With r2SCAN, we obtain for the 155Gd Mössbauer spectrum of GdNiIn2 (space group Cmcm) a Gd isomer shift relative to the SmPd3 source of 0.45 mm/s, a Gd Mössbauer quadrupole coupling constant e²qQ of 4.28 mm/s, a main component Vzz of the EFG tensor at Gd of 9.73 ×10²¹ V/m² and a Gd quadrupolar asymmetry parameter ηQ of 0.82.